[HSEsol] Ti4SbN2S (P-6m2, hexagonal): computed E_g = 0.0 eV
[PET-OMAD-S+D3(BJ) (machine-learned potential)] Al2GaIn2Sb5 (I-4m2, tetragonal): atomic volume = 30 Å^3/atom
[OFR2] SnTiScN (P63mc, hexagonal), neutral antisite Ti on the Sn sublattice, 32-atom cell, from the pure elements (remark: doubtful: it includes the strain energy of another functional's geometry): formation energy = 1.2 eV
[DFT-PBEsol] NiZrSi(11-20) surface (P63mc, hexagonal), 8.0 Å film: density of electronic states g(E) within roughly 0.2 eV on either side of the Fermi level = 0.599 states/eV per atom
[hybrid DFT (HSE06)] Zn3Cu2PtHf3 (P31m, trigonal), neutral antisite Cu on the Hf sublattice, 27-atom cell, from the pure elements (remark: doubtful: it includes the strain energy of another functional's geometry): formation energy = 1.5 eV
[optB88-vdW] Ag2In3 (C2/m), (110) surface, 9.0 Å film (remark: doubtful): density of electronic states g(E) within roughly 0.2 eV on either side of the Fermi level = 0.387 states/eV per atom
[DFT (r2SCAN)] Pd2Si(100) surface (P4/nmm, tetragonal), 7.4 Å film: computed E_g = 0.0 eV; vs observed: bulk Pd2Si (P-62m): band gap = 0 eV (a metal, no gap)
[DFT (LDA)] D022 Al3V, Al-site Zr (site 1 of 2), 1 in 27 (remark: doubtful: it includes the strain energy of another functional's geometry): energy of substitution = 0.6 eV
[DFT-PBEsol] Al2In3P2As3 (Imm2, orthorhombic): longitudinal wave velocity of the polycrystalline aggregate = 4.923 km/s, isotropic aggregate V_S = 2.695 km/s, Debye temperature from elastic constants = 306.7 K
[DFT (r2SCAN)] W2Nb2S5Te3 (P3m1, trigonal), Nb-site Bi (site 2 of 2), 1 in 6: density of electronic states g(E) within roughly 0.4 eV on either side of the Fermi level = 0.447 states/eV per atom
[DFT-PBEsol] TaCoNiAl (F-43m): atomic volume = 13 Å^3/atom
[revTPSS] LaPdRh3Hg (R3m): computed E_g = 0.0 eV
[hybrid DFT (HSE06)] Au6HfMg5(100) surface (C2/m, monoclinic), 20.9 Å film (remark: doubtful: it includes the strain energy of another functional's geometry): γ_surf = 0.9 J/m2
[hybrid DFT (HSE06)] MnLiCsTe2 (I-4m2, tetragonal), Mn-site Cr, 1 in 5 (remark: not the ground state): computed HOMO-LUMO energy gap ΔE_HL = 1.273 eV, net spin magnetic moment per cell = 24 μB, largest local spin magnetic moment μ_spin = 4.638 μB
[optB86b-vdW] PtSn4-type Sn4Ir(010) surface, 23.0 Å film (remark: doubtful: it includes the strain energy of another functional's geometry): γ_surf = 0.8 J/m2
[DFT-PBEsol] Sn3In8Sr3 (C2/m, monoclinic), neutral Sn vacancy defect (12-fold site), 28-atom cell: mean outward displacement of first-shell atoms from the defect site = -0.045 Å, maximum host-atom displacement = 0.125 Å